First-principles data

| compound | space group | case | theory | result |
|---|---|---|---|---|
| Ni16ZrTi7O32 | P-43m, cubic | - | HSE | calculated E_gap 4.05 eV |
| KNaTiO3 | Cmcm, orthorhombic | - | HSE | calculated direct band gap 5.48 eV; ρ 3.01 g/cm³; E_hull (compound itself excluded from the hull) -12 meV per atom |
| K2ZnSe2 | Ibam, orthorhombic | - | a fit to the RPA's screening (on r²SCAN's bands) | inverse screening length μ 1.16 Å⁻¹ |
| LiAg7Ta4Nb4O24 | I4mm, tetragonal | (001) surface plane | r²SCAN | specific surface energy 0.78 J m⁻² |
| La3PbSn6 | Cmmm | - | r²SCAN | mean atomic volume 29.2 Å³/atom |
| MgSi23 | Pm-3n | dilute Pb solute | r²SCAN | solution enthalpy ΔH_sol of lead 0.32 eV; dissolution energy of lead at saturation 0.32 eV; Pb impurity relaxation volume Ω_rel 3.2 Å³ |
| Ge7SiF32 | I-43m | - | optB86b-vdW | net magnetic moment μ 0.00 Bohr magnetons per atom |
| orthorhombic ZnGeN2 | - | - | the study of doping limits (r²SCAN, against HSE06's band edges) | p-type doping limit relative to the valence band maximum 1.23 eV; E_CBM − E_pin for n-type doping -0.01 eV; lower of the two doping limits, each measured into the gap from its band edge -0.01 eV |
| Zn3Sb2O8 | C2/c, monoclinic | (110) surface plane | r²SCAN | specific surface energy 0.85 J m⁻² |
| TiGeTe4 | Cmc21, orthorhombic | - | r²SCAN+rVV10 | mean atomic volume 28.3 Å³/atom |
| Gd5Pd2Sb | I4/mcm, tetragonal | - | r²SCAN | modulus of rigidity (G) 15 GPa; tensile modulus 41 GPa |
| AgPb7Sn8Te16 | P1 | - | HSEsol | formation enthalpy -0.32 eV/atom |